Computed values

1. Na2SnCl4F2 [C2/m]: DFT (PBEsol) (remark: doubtful: the cell and its end members may not have kept one structure) energy of mixing ΔE_mix (reference states: Na2SnF6 and Na2SnCl6, both in space group P-31m) 8.495 meV/atom